Calculated properties

PBE predicts that VPtSe2Te2 (Pm) has a largest single-site spin moment (m_max) of 1.587 μ_B.
PBE0 predicts that NaSc2FeO6 (R-3) has a largest single-site spin moment (m_max) of 2.686 μ_B.